* a-InGaZnO₄, In atom (bonded to 6 O; 3.41 Å from the defect) at an O vacancy holding one H (charge +1; as H on metal; the missing O was bonded to 2 Ga and 1 Zn; nearest metals Ga at 1.9 Å, Zn at 2.4 Å, Ga at 2.9 Å, Ga at 3.0 Å and In at 3.5 Å): LAK on r²SCAN geometries (remark: such values missed their lab check, which had only other elements; a learned potential made the glass) C_Q (e²qQ/h) of ¹¹⁵In 128 MHz